Computed values

When a Fm-3m YSb(100)/Immm RbO(001) stack is calculated with r2SCAN+rVV10, the minimum interfacial distance is 3.74 Å and the interface dipole potential is 2.76 eV.